First-principles data

Q: What does RPBE//rev-vdW-DF2 give for the reaction MoOI4* → MoOI3* + I* on Mo/Si-terminated tetragonal MoSi2(110)?
A: The ETS − EIS, with the adsorbed reactant as initial state is 0.16 eV and the saddle-point energy with respect to the gaseous reactant is -3.93 eV.

Q: What does r²SCAN on HSE06 geometries give for a F dopant on a C site adjacent to a Sc dopant on a Si site in 4H-silicon carbide (P63mc, No. 186) (4H polytype, charge -1, spin 1/2, on the hexagonal site of Si and the quasi-cubic site of C, about Cs symmetry, nucleus: Sc with 1 F at 2.02 Å and 3 C at 2.13 to 2.17 Å, part of the defect and with the most spin)?
A: The Voronoi spin population of the atom is 0.208 electrons.

Q: What does ωB97M-V/SMD//B3LYP-D4 with 12 explicit outer waters give for the protolytic equilibrium [Hf(C2H4NO2)2(OH)2(H2O)] ⇌ [Hf(C2H4NO2)2(OH)3]⁻ + H⁺ in aqueous medium (ligand, in any protonation state: glycinate) (remark: this method missed its lab check; the method's mean absolute error on like measurements is 1.6 log units)?
A: The ionisation constant pKa at 25 °C is 6.5 and the ΔG° of reaction at 25 °C is 36.9 kJ/mol.

Task: estimate the rev-vdW-DF2 on r²SCAN+rVV10 geometries result for one triplet O2 molecule in amorphous Zr2Al2O7 (at one cell's lowest site, centred 1.71 Å from the nearest atom of the undisturbed glass, closest contact O to O 2.21 Å) (remark: not checked against measurements; a learned potential made the glass; the search can miss sites where the gas takes an electron or reacts; the gas is partly an ion, which semilocal DFT favours; some of the gas's spin passes to the glass).
Answer: energy of solution from the gas phase (negative if energetically favourable) 1.51 eV

Q: What does r²SCAN give for a F dopant on an O site adjacent to an O vacancy in alpha-quartz silicon dioxide (P3221, No. 154) (μ_tot(q = +2) = 1 μB, μ_tot(q = +1) = 0 μB, q = +1 in a metastable atomic configuration) (remark: one charge is never the lowest (negative U); the pair isn't bound at some charges; such energies were too low in their lab check)?
A: The classical (Franck-Condon) emission energy for radiative electron capture at charge +2 is 3.12 eV, the vertical optical ionization energy, electron to the conduction band, initial charge state +1 is 6.53 eV, the vertical transition energy for radiative hole capture, initial charge state +1 is 0.08 eV and the vertical photoionization energy for hole emission from charge state +2 is 3.49 eV.

Q: What does HSE06 ΔSCF on r²SCAN+rVV10 geometries give for a C atom (in C2F3O2; bonded to 3 F and C) of the adsorbed product of the step OH* + CF3COOH → O2CCF3* + H2O on hydroxylated rutile SnO2(110), with 4.7 terminal OH and 4.7 bridging OH per nm² (coverage 0.78 per nm²) (remark: its lab check passed, but had no case like this; the product may have lower forms)?
A: The EB(C 1s) (adsorbate-free surface E_vac = 0, calibrated to one experimental line) is 297.52 eV.

Task: estimate the r²SCAN result for cadmium telluride (F-43m, No. 216) (tensile loading in the [100] direction, uniaxial stress state) (remark: past the first instability in r2SCAN).
Answer: effective elastic modulus of the slowest sound wave at tensile strain ε = 30% -0.3 GPa

Task: estimate the r²SCAN result for an As vacancy adjacent to interstitial H in zinc-blende aluminum arsenide (F-43m, No. 216) (charge +2, C3v symmetry, atom: the defect's H, with 1 Al as neighbours).
Answer: on-site force constant along the stiffest axis (all other atoms fixed) 8.46 eV/Å², on-site force constant along the intermediate principal axis (all other atoms fixed) 1.01 eV/Å², on-site force constant along the softest direction (all other atoms fixed) 1.00 eV/Å² and decrease in harmonic zero-point energy on replacing hydrogen with deuterium 46 meV

Task: estimate the BEEF-vdW on rev-vdW-DF2 geometries result for an ordered monolayer of the phosphonic acid C7H9O3P (R-PO(OH)2 → RPO3H* + H*, R = benzyl, H* on a surface anion) on bare (10-10)-oriented GaN surface (molecules packed at 3.04 per nm², 1 to a cell) (remark: this kind of calculation missed its lab check; such changes were mostly too negative; protons moved, so the layer isn't quite the equation's product).
Answer: work function change upon coating (vacuum level shift, no band bending) 0.84 eV

Task: estimate the LAK on r²SCAN geometries result for an In atom (bonded to 6 O at 2.15 to 2.36 Å) in amorphous oxide with a metal composition of In:Ga:Zn = 2:1:3 (sample 4, generated by quenching, no defect introduced) (remark: such values missed their lab check, which had only other elements; a learned potential made the glass).
Answer: indium-115 quadrupolar coupling C_Q 189 MHz

Q: What does GGA-PBEsol give for grain-boundary diffusion of Ag along the Σ11 (113)[1-10] symmetric tilt boundary of fcc Ir (remark: the same calculation in r2SCAN missed its lab check)?
A: The substitutional silver energy relative to the most stable silver state there is 0.00 eV and the energy of the Ag_Ir–v_Ir pair above the most favourable Ag configuration there is 1.27 eV.

Task: estimate the r²SCAN result for Ag at the coincidence interface of Rh(111) with Ti-terminated TiN(111) (substituting on the most compressed Rh site, one solute atom per 1.00 nm², matched at 16:13 surface cells, rotated by 13.9°, TiN strained by -0.4% and -0.4%) (remark: not checked against measurements; an idealized interface, with no sites tried inside the TiN).
Answer: solute segregation energy, referenced to a substitutional site in bulk Rh (negative values favour segregation) -0.18 eV